DFT results

crystal, case, functional, remark, result
the reaction SiHBr3* → SiHBr2* + Br* on Mo/Si-terminated tetragonal MoSi2(110), -, RPBE//rev-vdW-DF2, it probably has a faster way to split; the saddle is mainly another motion than the bond's breaking; further bonds break past the saddle, Ea from the adsorbed reactant 0.34 eV; TS energy vs. gas-phase reactant -0.58 eV
acetylacetonate release Zn(C2H5)(acac)* → Zn(C2H5)* + acac* on platinum (111), acac: acetylacetonate, optB88-vdW//rev-vdW-DF2, the same calculation in rev-vdW-DF2 missed its lab check; a bond is so stretched that an adsorbate may be little more than its pieces; a pose with a barely broken bond is lower, Ea from the adsorbed reactant 0.55 eV
reaction Rh(Me-amd)(CO)2* → Rh(CO)2* + Me-amd* on Rh(111) precovered with 15.9 Zn per nm², "1.57 nm² cell, Me-amd: N,N'-dimethylacetamidinate", r2SCAN+rVV10//rev-vdW-DF2, the same calculation in rev-vdW-DF2 missed its lab check on clean surfaces' barriers; the saddle is mainly another motion than the bond's breaking; the slab's lower magnetic state isn't used, "Ea from the adsorbed reactant 0.16 eV; TS energy vs. gas-phase reactant -1.57 eV; TS energy shift, covered minus clean surface, gas-referenced 2.36 eV"
Ir(cyclo[C(CHCH3)CHCHCHCH])* → Ir* + cyclo[C(CHCH3)CHCHCHCH]* on the Ir(111) surface bearing 3.9 N per nm², 1.03 nm² cell, r2SCAN+rVV10//rev-vdW-DF2, the same calculation in rev-vdW-DF2 missed its lab check on clean surfaces' barriers; DFT didn't follow the whole path, "Ea from the adsorbed reactant 2.53 eV; activation energy of the reverse reaction from the separately adsorbed products 2.10 eV; TS energy shift, covered minus clean surface, gas-referenced 1.81 eV"
reaction Si3H8* → SiH3SiH2* + SiH3* on Si-terminated CoSi2(111) precovered with 0.7 iPr-dad per nm², "1.49 nm² cell, iPr-dad: 1,4-diisopropyl-1,4-diazabutadiene", rev-vdW-DF2, this method missed its lab check on clean surfaces' barriers, Ea from the adsorbed reactant 0.82 eV; activation energy of the reverse reaction from the separately adsorbed products 2.35 eV; TS energy vs. gas-phase reactant 0.14 eV
reaction Ru(tmm)(CO)3* → Ru(CH2C(CH)CH2)(CO)3* + H* on Ru(0001) precovered with 7.5 CO per nm², "1.59 nm² cell, tmm: trimethylenemethane", RPBE//rev-vdW-DF2, "the reactant is unbound in this method, so this means little", Ea from the adsorbed reactant 0.50 eV
splitting of surface-bound Co(CH2CHCH2)(CO)3 into surface-bound Co(CH2CHCH)(CO)3 and H on the Co/Si-terminated (100) face of CoSi already carrying 2.6 CH2CHCH2 adsorbates per square nanometer, 1.56 nm² cell, rev-vdW-DF2, this method missed its lab check on clean surfaces' barriers, "Ea from the adsorbed reactant 0.67 eV; TS energy shift, covered minus clean surface, gas-referenced 0.57 eV"
dissociation of adsorbed PF2 into adsorbed PF and F on the Al/Ru-terminated RuAl(110) surface, -, r2SCAN+rVV10//rev-vdW-DF2, the same calculation in rev-vdW-DF2 missed its lab check; the slab's lower magnetic state isn't used, Ea from the adsorbed reactant 0.30 eV
reaction Al(N(CH3)2)3* → Al(N(CH3)2)2* + N(CH3)2* on Al/Cu-terminated θ-CuAl2(101), -, rev-vdW-DF2, this method missed its lab check, Ea from the adsorbed reactant 0.47 eV; TS energy vs. gas-phase reactant -1.93 eV
"surface reaction Al(CH2CHCH2)(CH3)_ads → Al(CH3)_ads + CH2CHCH2_ads on Ni2Al3(10-11), Al termination", -, r2SCAN+rVV10//rev-vdW-DF2, the same calculation in rev-vdW-DF2 missed its lab check, Ea from the adsorbed reactant 0.54 eV
"loss of one H atom from adsorbed CH3OH to the Mo(110) surface, leaving CH2OH* and H*, at an oxygen precoverage of 10.7 atoms per nm²", 1.12 nm² cell, r2SCAN+rVV10//rev-vdW-DF2, the same calculation in rev-vdW-DF2 missed its lab check on clean surfaces' barriers; the layer has a lower arrangement that the search missed, "Ea from the adsorbed reactant 1.21 eV; TS energy shift, covered minus clean surface, gas-referenced 0.26 eV"
reaction Hf(N(CH3)2)(NH3)(Cp)* → Hf(HN(CH3)2)(NH2)(Cp)* on Hf/N-terminated HfN(100), -, RPBE//rev-vdW-DF2, "only an estimate, as no saddle converged", Ea from the adsorbed reactant 1.07 eV